Computed values

initially bare Si(111), with adatoms and rest atoms (2×2), after adsorbing 3.9 Br per nm², reaction Br(g) → Br(surface), 1.53 nm² cell / RPBE//r2SCAN+rVV10 (remark: r2SCAN+rVV10 missed its lab check on metals) / mean energy change of the reaction on going from zero to this coverage: -3.11 eV
decomposition of adsorbed C5H5 to adsorbed cyclo[CCHCHCHCH] and adsorbed H over Al/Ru-terminated RuAl(110) / rev-vdW-DF2 (remark: not checked against measurements) / reaction energy E_rxn, non-interacting separate adsorbates: 0.02 eV
SiO2 on (111) silicon, O dangling bond (backed by one Si) (charge 0; spin moment 1 μB; 4.2 Å into the amorphous SiO2 from the interface; nearest its centre are O at 0.0 Å, Si at 1.6 Å and Si at 1.6 Å) in a stack / PBEsol on HSE06 geometries (remark: atoms' shifts narrowly missed their lab check; one small model of the interface; atoms move off their sites; the defect has rebonded away from its first site) / initial-state O 1s binding energy shift due to the defect, for a single atom 0.0 Å from the defect centre: 0.15 eV / defect-induced Si 2p XPS binding energy shift in the initial-state approximation for the one atom of the lower-valued of 2 types located 1.6 Å from the center of the defect: 0.33 eV / defect-induced Si 2p XPS binding energy shift in the initial-state approximation for the one atom of the higher-valued of 2 types located 1.6 Å from the center of the defect: 0.48 eV / initial-state O 1s binding energy shift due to the defect, for a single atom 2.6 Å from the defect centre: -0.02 eV / defect-induced ΔE_B(O 1s) (initial state, averaged over 2 atoms 2.7 Å from the defect center, lower of 2 distinct values there): 0.04 eV / defect-induced O 1s XPS binding energy shift in the initial-state approximation for the one atom of the higher-valued of 2 types located 2.7 Å from the center of the defect: 0.12 eV
reaction NiCp2(g) + 43/2 O3(g) → Ni(s) + 10 CO2(g) + 7/2 H2(g) + 43/2 O2(g) + 3/2 H2O(g) / optB88-vdW//rev-vdW-DF2 (remark: this method missed its lab check, putting depositions too far uphill) / electronic energy change of the reaction, ΔE: -74.75 eV / Gibbs free energy change at 200 °C for gaseous reactants and products each at 1 bar: -84.09 eV / Gibbs free energy change at 300 °C for gaseous reactants and products each at 1 bar: -86.01 eV / Gibbs free energy change at 400 °C for gaseous reactants and products each at 1 bar: -87.89 eV
an O vacancy in amorphous In-Ge oxide (In:Ge = 5:1), Fermi level at the conduction band minimum, against ½O2 / HISS (remark: a learned potential made the glass; not checked against measurements; some of its traps are shallow in r2SCAN, and may ionise in a larger cell; at some sites another trap is over 1 eV lower) / SD of E_form over sites (charge state 0): 0.46 eV
LiF(100) surface, ligand transfer F* + SiI(CH3)3 → I* + SiF(CH3)3, which hands I to a top Li atom (originally bonded to 5 F), 1.18 nm^2 surface supercell / ωB97M-V//r2SCAN+rVV10 (remark: r2SCAN+rVV10 missed its lab check on barriers) / E_a from the adsorbed state: 1.33 eV / relative energy of the transition state, with the separated reactants as zero: 0.97 eV / barrier for the reverse step, starting from the adsorbed products: 0.94 eV
α-cristobalite SiO2(101) with a surface OCH3 density of 4.9 nm⁻², B atom (in BCl2; bonded to 2 Cl, and to O of the surface) of reacted BCl3 (split into BCl2 (on O) and CH3Cl (with CH3 from the slab, with no bond to the surface)), coverage = 0.61/nm2 / r2SCAN+rVV10 (remark: other products may be lower) / d(B–Cl): 1.76 Å / B(adsorbate)-O(surface) bond distance: 1.33 Å / height along the surface normal, measured from the adsorbate-free slab's topmost heavy atom: 0.0 Å
cubic indium oxide, titanium dopant on an indium site paired with the oxygen self-interstitial, +1 charge state, on the indium site with 6 oxygen neighbors between 2.13 and 2.23 Å / r²SCAN (remark: such values missed their lab check, which had only other elements) / In 3d initial-state CLS (binding-energy scale, perfect-crystal reference) of one atom at a distance of 3.0 Å from the defect centre: 0.52 eV / In 3d initial-state CLS (binding-energy scale, perfect-crystal reference) of one atom at a distance of 3.2 Å from the defect centre: 0.29 eV / initial-state chemical shift of the In 3d binding energy with respect to the defect-free host, averaged over 2 atoms located 3.4 Å from the center of the defect: 0.42 eV / In 3d initial-state CLS (binding-energy scale, perfect-crystal reference) of one atom at a distance of 3.6 Å from the defect centre: 0.43 eV / In 3d initial-state CLS (binding-energy scale, perfect-crystal reference) of one atom at a distance of 3.9 Å from the defect centre: 0.30 eV
an intermediate of the gas-phase ligand exchange MoH(O)2Br + BH3 → MoH2(O)2 + BH2Br, singlet, with both the old and the new bonds / ωB97X-D3(BJ) / Mo–Br distance (bond broken in the reaction): 2.56 Å / Mo-Br MBO (bond broken on reaction): 0.61 / B–H distance (bond broken in the reaction): 1.24 Å / B-H MBO (bond broken on reaction): 0.79 / r(Mo–H) for the bond made in the reaction: 2.15 Å / MBO of the Mo–H bond that forms in the reaction: 0.17
Al3Ti film grown by thermal ALD from successive Ti(CH3)Cl3, Al(CH3)3 and H2 exposures, in that order, on Al-terminated Al3Ti(110), doses: 10 Pa for 2 s then 100 Pa for 10 s then 100 Pa for 10 s, with 5 s purges / a mean-field microkinetic model on optB88-vdW//rev-vdW-DF2 (worse than guessing on published processes) (remark: this model missed its lab check; growth from the precursor alone may be false; the model has no sink for the precursor's carbon, so any that stays limits growth; saturation is unsure, as dense layers rebuild the surface; the cycles deposit an excess of the co-reactant's metal, with solid C favoured; the co-reactant alone keeps depositing its own metal) / net Al gain per ALD cycle at a substrate temperature of 400 °C: 2.0 atoms/nm² / net Ti gain per ALD cycle at a substrate temperature of 400 °C: 0.13 atoms/nm²
gas-phase ligand exchange Ru(Me-amd)2(CO)2 + SiH2I2 → Ru(Me-amd)I(CO)2 + SiH2IN(C(CH3)(NCH3))(CH3), Me-amd: N,N'-dimethylacetamidinate / transition-state theory with Eckart tunneling on r2SCAN-D4//ωB97X-D3(BJ) (remark: not checked against measurements; overstated, as the saddle lies below the reactants) / log₁₀[k_∞(100 °C)/(cm³ molec⁻¹ s⁻¹)]: -18.4 / log₁₀[k_∞(200 °C)/(cm³ molec⁻¹ s⁻¹)]: -18.1 / log₁₀[k_∞(300 °C)/(cm³ molec⁻¹ s⁻¹)]: -17.9 / log₁₀[k_∞(400 °C)/(cm³ molec⁻¹ s⁻¹)]: -17.8
silicon carbide (space group F-43m, No. 216), sheared along [100] on (001), cell otherwise free to relax / GGA-PBEsol / shear component of the Cauchy stress at an imposed shear strain of 1.4%: 3.41 GPa / shear component of the Cauchy stress at an imposed shear strain of 3.5%: 8.50 GPa / shear component of the Cauchy stress at an imposed shear strain of 7%: 16.9 GPa / shear component of the Cauchy stress at an imposed shear strain of 10.5%: 25.0 GPa / shear component of the Cauchy stress at an imposed shear strain of 14%: 32.5 GPa / shear component of the Cauchy stress at an imposed shear strain of 17.5%: 38.9 GPa
an extra Ti atom in amorphous AlN, charge +1, mean over cells / r²SCAN (remark: not checked against measurements; a learned potential made the glass; charge or spin leaves the guest in some cells; a lower path may be missing) / E_m for migration 10 Å away from the lowest-energy site: 3.63 eV
β-phase Si3N4 (0001) surface with areal densities of 6.0 NH2/nm² and 6.0 NH/nm², band of the symmetric N-H stretch of weakly hydrogen-bonded NH2 bonded to Hf and Si (one mode per cell) at the reacting site before the step N-Hf(NH2)(NMe2)2* + NH3 → N-Hf(NH2)2(NMe2)* + HNMe2 (earlier: Hf(NMe2)4 binds at N-H and loses NMe2 as HNMe2, then NH3 replaces the grafted group's NMe2 with NH2, releasing HNMe2), supercell cross-section 1.5 nm² / GGA-PBEsol (remark: not checked against measurements; rough, from few k-points) / IR intensity per cell summed over both in-plane directions: 35 km/mol
monoclinic zirconia, carbon dopant on an oxygen site, O site type: 3 × Zr at mean 2.09 Å, spin polarization 1 μB at q = +5 and 0 μB at q = +4, metastable minimum used for q = +4 / HISS (remark: it has rearranged away from the named sites; one charge is never the lowest (negative U); such values missed their lab check) / luminescence band width at 0 K for capture of an electron by the defect with charge +5: 0.56 eV
IGZO (space group P2/m, No. 10), oxygen vacancy defect paired with an oxygen vacancy defect, Ga and Zn ordered in rows, charge +1, spin 1/2, on the O site with 3 In and 1 Zn at a mean 2.12 Å and the O site with 3 In and 1 Zn at a mean 2.12 Å, about C2h symmetry, nucleus: Zn with 4 O at 1.93 to 2.17 Å, 3.75 Å from the atom with the most spin, mean of 2 alike / DD-PBE0 on HSE06 geometries (remark: this charge is never the stable one) / ⁶⁷Zn quadrupolar coupling constant C_Q: 31.6 MHz / Voronoi atomic spin population ρ: 0.074 electrons
Ru (space group Fm-3m), in biaxial tension in (110), equal strains in the plane, free along its normal / r²SCAN / Ru–Ru bond length (most elongated bond, biaxial strain ε = 0%): 2.676 Å / Ru–Ru bond length (most elongated bond, biaxial strain ε = 0.8%): 2.698 Å / Ru–Ru bond length (most elongated bond, biaxial strain ε = 2%): 2.730 Å
amorphous In-Ga-Zn oxide (In:Ga:Zn = 3:2:1), Ga atom (bonded to 4 O; 3.10 Å from the defect) at an O vacancy (charge +2; the missing O was bonded to 2 In, 1 Ga and 1 Zn; nearest metals In at 2.5 Å, Zn at 2.5 Å, In at 2.6 Å, Ga at 3.1 Å and Ga at 3.1 Å) / r²SCAN (remark: such values missed their lab check; a learned potential made the glass) / quadrupole interaction constant C_Q of the ⁷¹Ga nucleus: 14.1 MHz / EFG asymmetry parameter η: 0.84
substitutional P at a Si site of the coincidence interface joining Si-terminated NiSi2(111) to Ti-terminated TiN(111), substituting on the most compressed Si site, one solute atom per 0.88 nm², matched at 7:12 surface cells, rotated by 10.9°, TiN strained by -2.8% and -2.8% / r²SCAN (remark: not checked against measurements; an idealized interface, with no sites tried inside the TiN) / solute segregation energy, referenced to a substitutional site in bulk NiSi2 (negative values favour segregation): 0.01 eV
θ-alumina (space group C2/m, No. 12), magnesium dopant on an aluminum site, Al site in a shell of 6 O, mean radius 1.93 Å, charge states 0 and -1 with net moments of 1 μB and 0 μB respectively / HISS (remark: such values missed their lab check) / accepting-mode phonon energy ħΩ for charge state 0, along the 0/-1 configuration coordinate: 56 meV / Franck–Condon shift d_FC in charge state -1, from the geometry of charge state 0: 1.63 eV / Huang–Rhys factor on the q = -1 potential energy surface, starting from the q = 0 structure: 24 / accepting-mode phonon energy ħΩ for charge state -1, along the 0/-1 configuration coordinate: 63 meV / luminescence band width at 0 K for capture of an electron by the defect with charge 0: 0.79 eV
reaction of adsorbed CH with adsorbed O to form adsorbed OH and adsorbed C on Ir(100) / r2SCAN+rVV10//rev-vdW-DF2 (remark: not checked against measurements) / reaction energy E_rxn, non-interacting separate adsorbates: 0.00 eV
SiO2/4H-SiC(11-20) stack, added Si atom (bonded to 2 O at 1.60 to 1.77 Å and 2 C at 1.71 to 1.89 Å; 0.3 Å into the 4H-SiC from the interface) at Si on C's site (charge +2; 0.3 Å into the 4H-SiC from the interface) in a stack / r2SCAN ΔSCF on HSE06 geometries (remark: atoms' shifts narrowly missed their lab check; one small model of the interface; includes a wider rearrangement of the stack; atoms move off their sites; the frozen core made Si's shifts 12% too large in test molecules) / ΔE_B(Si 2p) relative to the mean E_B inside the 4H-SiC without the defect: 1.62 eV
amorphous In-Ga-O with In:Ga = 1:5, O atom (neighbours Ga at 1.83 Å (which has 4 O), Ga at 1.88 Å (4 O), Ga at 1.92 Å (4 O); 2.42 Å from the defect) at an O vacancy (charge +2; the missing O was bonded to 3 Ga; nearest metals Ga at 2.2 Å, Ga at 2.6 Å, Ga at 2.9 Å, Ga at 3.1 Å and Ga at 3.1 Å) / r²SCAN (remark: such values missed their lab check; a learned potential made the glass) / oxygen-17 quadrupolar coupling C_Q: 6.31 MHz / EFG asymmetry parameter η: 0.43
amorphous Ga-Zn-O with Ga:Zn = 5:1, Ga atom (bonded to 4 O; 2.55 Å from the defect) at an O vacancy holding one H (charge +1; as H on metal; the missing O was bonded to 3 Ga; nearest metals Ga at 1.7 Å, Ga at 2.7 Å, Ga at 2.8 Å, Ga at 3.1 Å and Ga at 3.4 Å) / r²SCAN (remark: not checked against measurements; a learned potential made the glass; without the cell's charged background, about 0.2 eV higher per unit of positive charge; with the core hole its sign may differ) / Ga 1s binding energy shift without final-state effects, relative to the Ga average in the defect-free film: -0.26 eV / initial-state Ga 1s core-level binding energy shift relative to the same atom in the defect-free structure: -0.03 eV